Calculated properties

* a free-standing (001) film of 6 cation layers cut from polar orthorhombic (Pca21) HfO2, polar axis c, 1×2 cell, with 2 × (OH⁻ added on the positive face and H⁺ added on the negative face), doped with 2 Dy for Hf and 1 O vacancy per 52 Å² cell, dopants in the outermost cation layer at the polarization's positive face: one-shot HSE06 on r2SCAN+rVV10 orbitals and geometries (remark: the same calculation in r2SCAN+rVV10 missed its lab check; includes a lasting rearrangement of the host; the doped film is only metastable with the dopants in the middle) segregation energy from the film's middle (negative if favorable) -0.097 eV per Dy